Computed values

crystal; space group; method; calculated energy gap [eV]
K-jarosite (KFe3S2O14H6); -; hybrid DFT (HSE06); 3.26
Sc4SbAs3; Cmmm; hybrid DFT (HSE06); 0.00